Calculations on the lithium-scandium pair (Li_Al–Sc_Al) in AlN (aluminum nitride) (charge +1, spin 3/2, about Cs symmetry, nucleus: N with 3 Al at 1.89 to 1.92 Å and 1 Li at 2.07 Å, 3.53 Å from the atom with the most spin, mean of 2 alike) with HSE yield a ¹⁴N A-tensor eigenvalue of smallest magnitude of -4.84 MHz, a nitrogen-14 hyperfine interaction tensor eigenvalue with the middle absolute value of -4.92 MHz, a largest-magnitude principal value of the ¹⁴N hyperfine tensor of 28.8 MHz and a core-polarization correction to the ¹⁴N Fermi-contact hyperfine coupling of -11.2 MHz.